Computed values

Crystal; Space group; System; Functional; Remark; Formation energy E_f [eV]
IrThSi3; I4mm; neutral interstitial H (H_i), relative to the pure elements, supercell of 25 atoms; DFT (PBEsol); -; 0.71
Cs2ScAgF6; Fm-3m; neutral Ag vacancy, 40-atom cell, from the pure elements; DFT (PBEsol); -; 0.93
CuLi5O4; C2/m; neutral vacancy on the Cu sublattice (V_Cu), relative to the pure elements, supercell of 40 atoms; r2SCAN-L; doubtful: it includes the strain energy of another functional's geometry; 5.19
Mn4VZr; F-43m; neutral vanadium on the Mn site, relative to the pure elements, supercell of 24 atoms; DFT (PBEsol); -; 0.06